Simulation summary

crystal  symmetry  theory  net spin moment [Bohr magnetons per atom]
Mg3MnO4  Cmmm  r2SCAN+rVV10  0.00